Simulation summary

Calculations on ThTe2I2 (space group C2/m) with r2SCAN+rVV10 yield a mass density of 6.14 g/cm3, an energy above the convex hull of competing phases of -10 meV per atom and an atomisation energy per atom of 4.04 eV atom⁻¹.